Simulation summary

GeO2 on Ge(001), O atom (bonded to 2 Ge at 1.77 Å with an angle of 125°; 5.0 Å into the amorphous GeO2 from the interface) in a stack / HSE06 (remark: one small model of the interface) / oxygen partial atomic charge (IAO scheme, ground state) -0.83 e
HfO2 on GaAs(110), O atom (bonded to 3 Hf at 2.03 to 2.15 Å; 4.9 Å into the amorphous HfO2 from the interface) in a stack / HSE06 (remark: one small model of the interface) / oxygen partial atomic charge (IAO scheme, ground state) -0.77 e
SiO2 on Si(001) (model 4), O atom (bonded to 1 Si at 1.53 Å; 0.0 Å from the defect's centre; 7.5 Å into the amorphous SiO2 from the interface) at an O dangling bond (backed by one Si) (charge -1; 7.5 Å into the amorphous SiO2 from the interface) in a stack / HSE06 (remark: one small model of the interface) / oxygen partial atomic charge (IAO scheme, ground state) -1.04 e
HfO<sub>2</sub>/nitrided SiO<sub>2</sub>/Si(001), O atom (bonded to 2 Si at 1.66 to 1.68 Å and 1 Hf at 2.71 Å; 2.3 Å into the amorphous SiO2 from the SiO2/HfO2 interface nearest the channel's upper face) in a stack / HSE06 (remark: one small model of the interface) / oxygen partial atomic charge (IAO scheme, ground state) -0.90 e
a-Al<sub>2</sub>O<sub>3</sub>-coated a-InGaZn<sub>4</sub>O<sub>7</sub>, O atom (bonded to 1 H at 0.97 Å and 2 Al at 1.87 to 1.88 Å; bonded to the added H; 2.7 Å into the amorphous Al2O3 from the interface) at an O vacancy with added 2 H (charge +4; 1.6 Å into the amorphous Al2O3 from the interface) in a stack / HSE06 (remark: one small model of the interface; includes a wider rearrangement of the stack; atoms move off their sites; the passivant doesn't stay bonded at the defect) / oxygen partial atomic charge (IAO scheme, ground state) -0.78 e
Al<sub>2</sub>O<sub>3</sub> on (001) germanium, O atom (bonded to 1 Ge at 1.85 Å and 2 Al at 1.89 to 1.90 Å; 1.3 Å into the amorphous Al2O3 from the interface) in a stack / HSE06 (remark: one small model of the interface) / oxygen partial atomic charge (IAO scheme, ground state) -0.83 e
a-HfO<sub>2</sub>-coated a-Al<sub>2</sub>O<sub>3</sub>, O atom (bonded to 1 Al at 1.80 Å and 2 Hf at 2.01 to 2.27 Å; 4.9 Å from the defect's centre; 1.6 Å into the amorphous HfO2 from the interface) at an O vacancy (charge 0; 1.0 Å into the amorphous Al2O3 from the interface) in a stack / HSE06 (remark: one small model of the interface) / oxygen partial atomic charge (IAO scheme, ground state) -0.80 e
HfO<sub>2</sub>/GaN(0001), O atom (bonded to 1 Ga at 1.90 Å and 3 Hf at 2.10 to 2.49 Å; 0.9 Å into the amorphous HfO2 from the interface at the Ga face (0001) of GaN) in a stack / HSE06 (remark: one small model of the interface) / oxygen partial atomic charge (IAO scheme, ground state) -0.79 e
amorphous Al2O3 on β-Ga2O3(-201), O atom (bonded to 3 Ga at 1.83 to 1.95 Å; 2.9 Å from the defect's centre; 3.5 Å into the β-Ga2O3 from the interface) at an O vacancy with added H (charge +1; 1.0 Å into the β-Ga2O3 from the interface) in a stack / HSE06 (remark: one small model of the interface; the glass has partly ordered) / oxygen partial atomic charge (IAO scheme, ground state) -0.76 e
amorphous SiO2 on amorphous InGaZnO4 (model 2), O atom (bonded to 1 Si at 1.58 Å and 1 In at 1.98 Å with an angle of 141°; 0.2 Å into the amorphous InGaZnO4 from the interface) in a stack / HSE06 (remark: one small model of the interface) / oxygen partial atomic charge (IAO scheme, ground state) -0.91 e
a-HfO<sub>2</sub>-coated a-InGa<sub>3</sub>Zn<sub>2</sub>O<sub>8</sub>, O atom (bonded to 2 Hf at 1.96 to 2.14 Å, 1 Ga at 2.30 Å and 1 In at 2.44 Å; 0.3 Å into the amorphous InGa3Zn2O8 from the interface) in a stack / HSE06 (remark: one small model of the interface) / oxygen partial atomic charge (IAO scheme, ground state) -0.76 e
a-Al<sub>2</sub>O<sub>3</sub>-coated a-SiO<sub>2</sub>, O atom (bonded to 4 Al at 1.80 to 2.25 Å; 4.6 Å from the defect's centre; 1.3 Å into the amorphous Al2O3 from the interface) at an O vacancy (charge 0; 0.5 Å into the amorphous SiO2 from the interface) in a stack / HSE06 (remark: one small model of the interface) / oxygen partial atomic charge (IAO scheme, ground state) -0.88 e